Simulation summary

[DFT-r2SCAN] low-density amorphous InGaZnO4 (4.75 g/cm³), O atom (bonded to 2 In and 1 Ga; to 3 In and 1 Ga without the defect; 3.04 Å from the defect) at an O vacancy (charge 0; the missing O was bonded to 2 In, 1 Ga and 1 Zn; nearest metals Ga at 2.0 Å, Zn at 2.5 Å, In at 2.6 Å, In at 2.9 Å and Zn at 3.3 Å) (remark: not checked against measurements; a learned potential made the glass; with the core hole its sign may differ): O 1s binding energy shift without final-state effects, relative to the O average in the defect-free film = 0.26 eV, O 1s binding energy shift in the initial-state approximation, relative to the same atom without the defect = -0.33 eV
[ωB97M(2)//PBE0-D3(BJ)] the gas-phase reaction AsHCl2 → AsCl2 + H: bond-breaking enthalpy at 298 K = 275.6 kJ/mol
[DFT-r2SCAN] tetragonal LaOs4B4 [P42/n], r2SCAN-relaxed structure: ρ₀λ product along a (constant mean free path approximation) = 23.4 ×10⁻¹⁶ Ω m², ρλ along the c axis at constant λ = 16.2 ×10⁻¹⁶ Ω m², constant-mean-free-path ρλ (harmonic mean over the three principal axes) = 20.4 ×10⁻¹⁶ Ω m²
[HSE06 on r2SCAN geometries] am-In2O3, In atom (neighbours O at 2.08, 2.12, 2.14, 2.20, 2.30 and 2.35 Å; nearest metal In at 3.04 Å; 4.64 Å from the defect) at an O vacancy (charge +1; the missing O was bonded to 3 In; nearest metals In at 2.0 Å, In at 2.1 Å, In at 2.5 Å, In at 3.4 Å and In at 3.7 Å) (remark: not checked against measurements; a learned potential made the glass; this method's Ga and In couplings were 30 to 70% too small in two measured radicals; the isotropic part lacks core polarization; this form is never the stable one in HSE06): a_iso(¹¹⁵In) = 29.8 MHz, ¹¹⁵In A-tensor principal value (smallest by absolute value) = 29.3 MHz, ¹¹⁵In hyperfine interaction along the principal axis of second-strongest coupling = 29.6 MHz, ¹¹⁵In hyperfine coupling tensor principal component (largest in magnitude) = 30.6 MHz
[HSE06//r2SCAN+rVV10] Si(110)-H surface (one H on each top Si atom) at an adsorbed HF coverage of 1.6 per nm², removal of one surface atom as SiF2(g), periodic surface cell, 1.25 nm² in area (remark: not checked against measurements; a rebuilt layer, which a real surface needn't reach; an upper bound): ΔE_rem (minimum over sites found, any ligands supplied by the surface) = 1.33 eV
[LAK ΔSCF on r2SCAN geometries] amorphous In-Ga-Zn oxide (In:Ga:Zn = 4:2:3), O atom (neighbours Zn at 2.04 Å (which has 3 O), Zn at 2.08 Å (4 O), In at 2.19 Å (6 O), In at 2.22 Å (6 O); 2.57 Å from the defect) at an O vacancy holding one H (charge -1; as H on metal; the missing O was bonded to 2 In and 2 Zn; nearest metals Zn at 1.8 Å, Zn at 1.9 Å, In at 2.1 Å, In at 2.5 Å and Zn at 3.6 Å) (remark: not checked against measurements; a learned potential made the glass; it may ionize in a larger cell; metals trap two of the electrons, and in HSE06 such forms are almost never as stable as charge +1; without the cell's charged background, about 0.2 eV higher per unit of positive charge): O 1s binding energy relative to the average for oxygen in the defect-free film = -0.53 eV
[transition-state theory with Eckart tunneling on PBE0-D3(BJ)//ωB97X-D3(BJ)] the gas-phase reaction HfCpCl3 + SiH(NH2)3 → HfHCpCl2 + SiCl(NH2)3, second reactant: a molecular model of a hydride on nitride; surface modeled: silicon nitride (remark: not checked against measurements; another of the model's groups binds in the highest saddle, which may lie too low): log10 of the bimolecular rate constant in cm³/(molecule·s) at 100 °C (high-pressure limit) = -20.2, log10 of the bimolecular rate constant in cm³/(molecule·s) at 200 °C (high-pressure limit) = -18.7, log10 of the bimolecular rate constant in cm³/(molecule·s) at 300 °C (high-pressure limit) = -18.4, log10 of the bimolecular rate constant in cm³/(molecule·s) at 400 °C (high-pressure limit) = -18.2
[r2SCAN-D4/SMD//B3LYP-D4 with no outer waters] [Sn(NH3)4]²⁺(aq) + NH3(aq) ⇌ [Sn(NH3)5]²⁺(aq) (remark: the same calculation in ωB97M-V/SMD missed its lab check; the method's mean absolute error on like measurements is 8.8 log units): base-10 logarithm of the binding constant K at 25 °C = -1.9